First-principles data

LDA gives GaGeSe in R-3m a c<sub>44</sub> of 11.02 GPa and a Poisson's ratio (Voigt–Reuss–Hill average) of 0.261. PET-OMAD-S (machine-learned potential) gives SrSiV2O8 in P-3 (remark: doubtful: the cell is unstable against strain in DFT) a c<sub>44</sub> of 31.12 GPa, a Poisson's ratio (Voigt–Reuss–Hill average) of 0.302, a longitudinal wave velocity of the polycrystalline aggregate of 6.145 km s⁻¹, a S-wave velocity of the polycrystalline material of 3.275 km s⁻¹ and a Debye temperature (elastic) of 460.3 K. r2SCAN predicts that Cs2PdH4 in I4/mmm has a c<sub>44</sub> of 5.57 GPa, a Poisson's ratio (Voigt–Reuss–Hill average) of 0.324, a longitudinal wave velocity of the polycrystalline aggregate of 2.293 km s⁻¹, a S-wave velocity of the polycrystalline material of 1.171 km s⁻¹ and a Debye temperature (elastic) of 133.9 K. PET-OMat-S (machine-learned potential) gives YCu<sub>4</sub>P<sub>2</sub> in P4<sub>2</sub>/mnm a c<sub>44</sub> of 58.41 GPa, a Poisson's ratio (Voigt–Reuss–Hill average) of 0.292, a longitudinal wave velocity of the polycrystalline aggregate of 5.458 km s⁻¹, a S-wave velocity of the polycrystalline material of 2.958 km s⁻¹ and a Debye temperature (elastic) of 405.7 K.